Computed values

amorphous Al2O3 with 7.2 OH/nm², MoO2Cl2 adsorbed on a full inhibitor layer of isopropanol (bound by iPrOH + OH* → C3H7O* + H2O; 3.6 per nm²), less one molecule per cell,, A = 1.11 nm² per cell by transition-state theory on rev-vdW-DF2//r²SCAN+rVV10 (remark: not checked against measurements; one patch of a glass that a learned potential made; the slab has a lower form; with estimated vibrations) -> Arrhenius activation energy of molecular desorption (400 °C) 1.02 eV, log10 of the rate constant of molecular desorption in s⁻¹ (250 °C) 8.1, log10 of the rate constant of molecular desorption in s⁻¹ (400 °C) 10.3, log10 of the rate constant of molecular desorption in s⁻¹ (550 °C) 11.7